According to DFT (r2SCAN), the (10-10) facet of EuCdSn intermetallic [P6_3mc] (4.2 Å thick) (remark: doubtful) has a density of states within about 0.2 eV of the Fermi level of 1.203 states/eV per atom.
According to DFT (r2SCAN), a substitutional Pt impurity at the Hg site in stannite Cu2HgGeS4 [I-42m] (1 in every 4 substituted) has a lattice constant a of 5.517 Å, a lattice constant c of 10.27 Å, a mean distance from the doped site to its 4 nearest neighbours of 2.358 Å and a change in volume per atom of -1.849 %.
At the hybrid DFT (HSE06) level, the (001) facet of VPt4Pd2 intermetallic [C2/m] (12.2 Å thick) shows a work function of 5.2 eV.
At the DFT-PBEsol level, neutral Cu on the Sc site (next to 2 Cu) in Sc5Cu2 intermetallic [C2/c] (28-atom supercell) (remark: doubtful: it relaxed to a cell whose proportions differ from the given one's by over 8%) shows a density of states within about 0.4 eV of the Fermi level of 1.028 states/eV per atom.
According to DFT (LDA), the (11-20) facet of MgTi5 intermetallic [P-6m2] (5.8 Å thick) has a work function of 3.3 eV.
According to HISS, a substitutional Ni impurity at the Fe site in scandium cobalt iron germanide ScCoFeGe2 [I-4m2] (1 in every 5 substituted) has a density of states within about 0.4 eV of the Fermi level of 0.261 states/eV per atom.
According to vdW-DF2, the (100) facet of rubidium nickel chloride Rb2NiCl5 [I4mm] (10.5 Å thick) (remark: doubtful: it includes the strain energy of another functional's geometry) has a surface energy of 0.2 J/m2.
At the DFT (r2SCAN) level, Hf3AuCu2Zn3 intermetallic [P31m] shows a density of states within about 0.4 eV of the Fermi level of 0.534 states/eV per atom.